Calculated properties

Zn7(SO4)2(OH)10 (P-1, triclinic) | r²SCAN | m_h* along [01−1]: 1.1 m_0 | m_h* along a: 33 m_0